Computed values

DFT (r2SCAN) run on orthorhombic vanadium tungsten boride VW2B4 (Immm) finished: CIELAB lightness L* = 81, color coordinate a* = 1, CIELAB b* = 7, metric chroma C*ab = 7
DFT (r2SCAN) run on tetragonal ScNbNi4Al2 intermetallic (P4/mmm) finished: CIELAB lightness L* = 74, color coordinate a* = -3, CIELAB b* = 1, metric chroma C*ab = 3
DFT (r2SCAN) run on hexagonal TmMgIn intermetallic (P-62m) finished: CIELAB lightness L* = 83, color coordinate a* = -1, CIELAB b* = 3, metric chroma C*ab = 3
DFT (r2SCAN) run on orthorhombic Gd2Pt intermetallic (Pnma) finished: CIELAB lightness L* = 74, color coordinate a* = 3, CIELAB b* = 9, metric chroma C*ab = 9
DFT (r2SCAN) run on LaRhCuGaSn (P4/nmm) finished: CIELAB lightness L* = 76, color coordinate a* = 6, CIELAB b* = 6, metric chroma C*ab = 8
DFT (r2SCAN) run on RuIrZn6 (Pmm2) finished: CIELAB lightness L* = 80, color coordinate a* = -1, CIELAB b* = 5, metric chroma C*ab = 5
DFT (r2SCAN) run on orthorhombic Sr3Cu6Ga5 intermetallic (Immm) finished: CIELAB lightness L* = 82, color coordinate a* = -1, CIELAB b* = 9, metric chroma C*ab = 9
DFT (r2SCAN) run on rhombohedral palladium gold silicide Pd2AuSi4 (R-3m) finished: CIELAB lightness L* = 78, color coordinate a* = 3, CIELAB b* = 4, metric chroma C*ab = 5
DFT (r2SCAN) run on cubic ScRuGa3 intermetallic (Pm-3m) finished: CIELAB lightness L* = 79, color coordinate a* = -2, CIELAB b* = 6, metric chroma C*ab = 6
r2SCAN+rVV10 run on monoclinic iridium vanadium selenide IrVSe4 (Cm) finished: CIELAB lightness L* = 70, color coordinate a* = -1, CIELAB b* = -3, metric chroma C*ab = 3
DFT (r2SCAN) run on ScZrPd14 (P4/mmm) finished: CIELAB lightness L* = 81, color coordinate a* = -4, CIELAB b* = -1, metric chroma C*ab = 4
DFT (r2SCAN) run on Sr2AgGe (Fm-3m) finished: CIELAB lightness L* = 75, color coordinate a* = 4, CIELAB b* = -7, metric chroma C*ab = 8
DFT (r2SCAN) run on monoclinic titanium tungsten carbide Ti2WC3 (C2/m) finished: CIELAB lightness L* = 68, color coordinate a* = 2, CIELAB b* = -3, metric chroma C*ab = 3
DFT (r2SCAN) run on orthorhombic lanthanum rhodium platinum phosphide La2RhPt7P (Amm2) finished: CIELAB lightness L* = 81, color coordinate a* = 1, CIELAB b* = 5, metric chroma C*ab = 5
DFT (r2SCAN) run on hexagonal Y3Mg3PtZn2 intermetallic (P-62m) finished: CIELAB lightness L* = 84, color coordinate a* = -6, CIELAB b* = 16, metric chroma C*ab = 17
DFT (r2SCAN) run on hexagonal vanadium iron germanide V2Fe3Ge (P6_3/mmc) finished: CIELAB lightness L* = 78, color coordinate a* = -1, CIELAB b* = 1, metric chroma C*ab = 1
DFT (r2SCAN) run on tetragonal Ba2Pd4AuGa3 intermetallic (P-4m2) finished: CIELAB lightness L* = 79, color coordinate a* = 3, CIELAB b* = 8, metric chroma C*ab = 8
DFT (r2SCAN) run on MoMnIr2 (P4/mmm) finished: CIELAB lightness L* = 84, color coordinate a* = 0.00, CIELAB b* = -1, metric chroma C*ab = 1
DFT (r2SCAN) run on orthorhombic lanthanum actinium nitride LaAc3N4 (Cmmm) finished: CIELAB lightness L* = 53, color coordinate a* = 1, CIELAB b* = 1, metric chroma C*ab = 1
DFT (r2SCAN) run on orthorhombic barium aluminum silicide Ba2AlSi (Amm2) finished: CIELAB lightness L* = 69, color coordinate a* = 1, CIELAB b* = -4, metric chroma C*ab = 5
DFT (r2SCAN) run on hexagonal CuGa intermetallic (P6/mmm) finished: CIELAB lightness L* = 86, color coordinate a* = 0.00, CIELAB b* = -2, metric chroma C*ab = 2
r2SCAN+rVV10 run on monoclinic CaLaY2Bi4 intermetallic (P2/m) finished: CIELAB lightness L* = 64, color coordinate a* = 0.00, CIELAB b* = 2, metric chroma C*ab = 2
DFT (r2SCAN) run on tetragonal tungsten nickel silicide WNi9Si2 (P4/mmm) finished: CIELAB lightness L* = 83, color coordinate a* = 2, CIELAB b* = 3, metric chroma C*ab = 4
DFT (r2SCAN) run on cubic MnCoRhZn intermetallic (F-43m) finished: CIELAB lightness L* = 80, color coordinate a* = 1, CIELAB b* = 3, metric chroma C*ab = 3